First-principles data

Formula	Symmetry	Method	IP_HSE06 [eV]	Electron affinity χ calculated with HSE06 [eV]
wurtzite beryllium telluride (10-10) surface	P6_3mc	HSE06, as a correction to r²SCAN	5.56	2.65
silicon sesquitelluride (001) surface	C2	HSE06, as a correction to r²SCAN	5.55	3.66